Calculated properties

r2SCAN run on palladium gallium telluride (Pd8Ga2Te) (#12), (001) surface finished: surface energy = 1.2 J/m2
r2SCAN run on Ti-V-Pt compound Ti2VPt5 (#72), (211) surface finished: surface energy = 2.2 J/m2
r²SCAN+D4 run on GeSi2As3 (#12), (20-1) surface finished: surface energy = 0.1 J/m2
r²SCAN+D4 run on platinum hafnium telluride (PtHfTe4) (#31), (012) surface finished: surface energy = 0.4 J/m2
r2SCAN run on Gd3WO6(BO3) (#173), (11-20) surface finished: surface energy = 1.1 J/m2
r2SCAN run on Hf3Ge2 (P4/mbm), (310) surface finished: surface energy = 2.0 J/m2
r²SCAN+rVV10 run on lanthanum indium iodide (LaIn3I6) (#14), (11-3) surface finished: surface energy = 0.2 J/m2
r2SCAN run on Sc2CuGa8 (P4/mmm), (100) surface finished: surface energy = 1.0 J/m2
r2SCAN run on Sc2GeTe4 (#12), (100) surface (remark: may be polar) finished: surface energy = 0.5 J/m2
LDA run on lanthanum iridium silicide (La2Ir2Si) (#15), (110) surface finished: surface energy = 1.3 J/m2
r2SCAN run on HfNb3Al2C2 (P3m1), (0001) surface finished: surface energy = 2.2 J/m2
r2SCAN run on V20BeSi4C7 (#35), (131) surface finished: surface energy = 3.2 J/m2
r2SCAN run on Zr-Pt-Ga compound Zr4PtGa (#97), (312) surface finished: surface energy = 1.8 J/m2
r2SCAN run on Ta-Ni-Ru compound Ta2Ni3Ru3 (#47), (112) surface finished: surface energy = 2.6 J/m2
r2SCAN run on Nb-Ru-Be compound NbRu2Be (#225), (331) surface finished: surface energy = 2.8 J/m2
r2SCAN run on chromium nickel silicide (CrNi15Si24) (#156), (10-10) surface finished: surface energy = 1.5 J/m2